Computed values

According to RPBE, a (112)-oriented tetragonal BaRhPdInPb surface (space group P4/nmm) (remark: on (112), C next to Ba and Rh, O to Ba, In and Rh) has a dissociation barrier of adsorbed CO2 (RPBE) of 0.65 eV and a RPBE dissociative adsorption energy of CO2 (adjacent fragments) of -0.97 eV.